Simulation summary

ordered Mg0.125Zn0.875S0.875Te0.125 (space group #1), In substituting for Zn (In_Zn) (site 3 of 7), 1 of 14 replaced | r2SCAN meta-GGA | lattice constant a 3.905 Å | lattice constant b 7.638 Å | lattice constant c 12.10 Å | mean distance from the doped site to its 4 nearest neighbours 2.698 Å | change in volume per atom 2.257 %